{"formula": "C1 N2 Ti3", "sg": "P4/nmm", "case": "(100) surface plane, 9.0 Å film", "xc": "DFT (r2SCAN)", "E_vac − EF [eV]": 3.26}
{"formula": "Hf3Zn3N", "sg": "Fd-3m", "xc": "r2SCAN+SOC", "remark": "doubtful: it includes the strain energy of another functional's geometry", "formation energy from the elements [eV/atom]": -0.79}
{"formula": "TiNbVIr", "sg": "F-43m", "case": "(110) surface, 13.1 Å film", "xc": "DFT (PBEsol)", "surface energy γ [J/m^2]": 2.67}
{"formula": "Al1 Ni4 Zn1", "sg": "C2/m", "case": "(100) surface plane, 11.5 Å film", "xc": "DFT (LDA)", "E_vac − EF [eV]": 4.62}
{"formula": "Ba1 F1 Mg1 P1", "sg": "P4/nmm", "case": "(100) surface plane, 8.6 Å film", "xc": "DFT (PBEsol)", "surface energy γ [J/m^2]": 0.83}
{"formula": "Nb2 Pt1 Se6", "sg": "C2/m", "case": "isolated sheet, 2 layers", "xc": "rev-vdW-DF2", "calculated bandgap energy [eV]": 0.00}
{"formula": "I4 Mg1 V1", "case": "neutral I-on-vanadium antisite in a sheet, 36-atom cell", "xc": "hybrid DFT (HSE06)", "calculated largest energy gap near the Fermi level [eV]": 2.014, "calculated energy of the lowest unoccupied state relative to the highest occupied state [eV]": 0.807, "net spin magnetisation per cell [μ_B]": 16, "maximum spin magnetic moment on a single atom [μ_B]": 2.820}
{"formula": "Bi1 Ca2 F2 Sb1 Se4", "sg": "Imma", "xc": "HSE06+D3(BJ)", "remark": "doubtful: it includes the strain energy of another functional's geometry", "excess enthalpy over a mechanical mixture of P4/nmm CaBiSe2F and P4/nmm CaSbSe2F [meV/atom]": 5.149}